Simulation summary

## orthorhombic Sn2ZnO3 (space group Pmn2_1, no. 31)
rVV10 results
remark: without LO-TO splitting
highest Γ-point phonon frequency: 568 cm-1